First-principles data

BaMg2Sn2 in P4/nmm by DFT-r2SCAN => D_calc 4.81 g/cm^3
orthorhombic MgZr₅ in Cmmm by DFT-r2SCAN => nearest-neighbour Mg–Zr distance 3.17 Å, nearest-neighbour Zr–Zr distance 3.18 Å
Zr3Fe8Zn in R3m by DFT-r2SCAN => bulk modulus 129 GPa
cubic LaMgAuIn in F-43m by DFT-r2SCAN => bulk modulus 64 GPa